Compound; Symmetry; Functional; Calculated min. direct gap [eV]; Bandgap calculated with spin–orbit coupling (SOC) [eV]; Calculated direct gap E_g,dir with spin-orbit coupling included [eV]
Ni1 Pt1 Sn2 Ti2; No. 6; HSE06; 0.80; 0.56; 0.74